DFT results

Within r2SCAN, RbZr5ON5 in P21/m is found to have a ρ_calc of 6.53 g cm⁻³, a decomposition energy (negative if stable) of 56 meV per atom, an atomization energy per atom of 6.60 eV per atom and an electronic density of states at the Fermi level N(EF) of 0.07 per eV per atom.
ordered Na₀.₈₇₅Li₀.₁₂₅PtAsS₂ in P1, No. 1 was studied in rev-vdW-DF2, where its ρ_calc equals 5.42 g cm⁻³ and its decomposition energy (negative if stable) equals 26 meV per atom.
Within r2SCAN, Sr₃Ir₈Ge₇Si in P4mm, No. 99 is found to have a shear modulus μ of 54 GPa and a Young's modulus (Y) of 137 GPa.
CaTh₃C₂ in I4/mmm, No. 139 (face: (0 0 1)) was studied in r2SCAN, where its relative area of the {001} form in the equilibrium morphology equals 20 %.
Within r2SCAN, Cu5MnSe4 in Imma is found to have a calculated bandgap of 0.0 eV.
Within PBE0, NdTaO₄ (neodymium tantalate) in P2₁/c, No. 14 is found to have a ρ_calc of 8.15 g cm⁻³.
Ba5Ru2O10 in P63/mmc was studied in HSE06, where its calculated bandgap equals 2.3 eV.
β-Li3TaO4 in C2/c was studied in r2SCAN, where its ρ_calc equals 5.93 g cm⁻³, its decomposition energy (negative if stable) equals -26 meV per atom and its atomization energy per atom equals 5.72 eV per atom.